Within r2SCAN, NaCmMo2O8 [I-4] is found to have a mean Na Bader volume of 8.3 Å^3, a Bader basin volume averaged over Cm sites of 16.5 Å^3, a mean Mo Bader volume of 9.8 Å^3 and a mean O Bader volume of 14.3 Å^3.

Fe4AuAl5 [P4/mmm] was studied in r2SCAN, where its mean Fe Bader volume equals 18.0 Å^3, its mean Au Bader volume equals 23.3 Å^3 and its mean Al Bader volume equals 6.9 Å^3.